HISS gives monoclinic Hf₄N₃ [C2/m] a density of states within about 0.2 eV of the Fermi level of 0.296 states/eV per atom.
DFT-PBEsol predicts that cubic GaCu₃ [Pm3̄m] has a density of states within about 0.2 eV of the Fermi level of 0.289 states/eV per atom, a mean Fermi velocity of 10.78 10⁵ m/s, a shear modulus (Hill average) of 49.65 GPa, a Young's modulus (Hill average) of 134.3 GPa, an elastic constant C11 of 183.4 GPa and an elastic constant C12 of 136.6 GPa.
SevenNet-l3i5 (machine-learned potential) gives GdLa2O4Cl [P4/mmm] a lowest optical phonon at the zone centre (negative if imaginary) of -47.55 cm⁻¹.
PBEsol+SOC gives hexagonal FeMnGe [P6₃/mmc] (at 3 GPa) a net moment of 0.9 μB per atom.
DFT-r2SCAN gives tetragonal NiPt₂Ta [I4̄m2] a calculated band gap of 0.0 eV.
DFT-r2SCAN predicts that trigonal CrTiWC₃ [P3m1] has a density of states within about 0.4 eV of the Fermi level of 0.500 states/eV per atom, a spin polarisation near the Fermi level of 19.24 % and a largest spin moment on one atom of 0.396 μB.
DFT-PBEsol predicts that orthorhombic AlIn₂Cd₃ [Cmmm] (-1.2% biaxial strain parallel to (001)) has a density of states within about 0.2 eV of the Fermi level of 0.367 states/eV per atom and a mean in-plane stress, positive in tension of -1.262 GPa.
DFT-HSE06 predicts that monoclinic Al₃Ag₂Y₂ [C2/m] has a density of states within about 0.2 eV of the Fermi level of 0.335 states/eV per atom.
DFT-r2SCAN gives orthorhombic CuK₇O₄ [Imm2] (constrained to the K₇NaO₄ lattice) a mean distance to the nearest neighbour of 2.396 Å and a mean distance from the Cu site to its 3 nearest neighbours of 2.078 Å.
DFT-PBEsol gives monoclinic InSc₂Se₄Cl [C2/m] (remark: doubtful: the gap is so narrow that the bands may be inverted) a hole mass (harmonic mean over directions) of 0.464 m_e.
HSE06+D3(BJ) gives monoclinic N₂Se₃O [Cc] a calculated smallest direct gap of 2.396 eV.
MACE-MPA-0 (machine-learned potential) gives antifluorite potassium hexachlororhenate (uniaxial [001] strain of -1.5%) (remark: not the ground state) an energy relative to the unstrained cell of 0.239 meV/atom and a uniaxial stress, positive in tension of -0.170 GPa.